At the RPBE//r2SCAN+rVV10 level, the etch step *TiCl + HCl(g) → *TiCl-Cl + H (on 1 O) (HCl splitting its H-Cl bond; once the site has reacted with 1 HCl) on pristine anatase TiO2(101) (1.16 nm² surface cell) (remark: not checked against measurements; a higher saddle may lie on the way; the saddle covers only a later part of the step) shows an activation barrier (from the adsorbed state) of 0.15 eV and a transition-state energy (relative to the separated reactants) of 0.04 eV.
According to HSE06-D3(BJ)//r2SCAN+rVV10, the reaction O-H* + MoCl5 → O-MoCl4* + HCl on amorphous HfO2 with 6.7 OH per nm² (1.19 nm² cell) (remark: r2SCAN+rVV10 missed its lab check on barriers; includes a rearrangement of the surface; one patch of a glass that a learned potential made; the saddle may be that of another motion) has an activation barrier (from the adsorbed state) of 0.74 eV.
At the ωB97M-V//r2SCAN+rVV10 level, the reaction APTES → C9H22NO3Si* + H* (by N-H scission, opening one of the surface's Si-O bonds; APTES = (3-aminopropyl)triethoxysilane) on amorphous SiO2 with 4.1 OH per 100 Å² of surface (1.45 nm² supercell) (remark: r2SCAN+rVV10 missed its lab check on barriers; a lower path may exist; one patch of a glass that a learned potential made; the slab has a lower form) shows an activation barrier (from the adsorbed state) of 1.27 eV and a transition-state energy (relative to the separated reactants) of -0.50 eV.
According to RPBE//r2SCAN+rVV10, the reaction O-H* + HfCp(NMe2)3 → O-Hf(C5H5)(NMe2)2* + HNMe2 (first ligand exchange) on hydroxylated monoclinic ZrO2(001), with 7.5 bridging OH per nm² (1.07 nm² cell) (remark: r2SCAN+rVV10 missed its lab check on barriers; crowded by its periodic images) has an activation barrier (from the adsorbed state) of -0.44 eV, a transition-state energy (relative to the separated reactants) of 1.74 eV and a reverse barrier (from the adsorbed products) of 0.91 eV.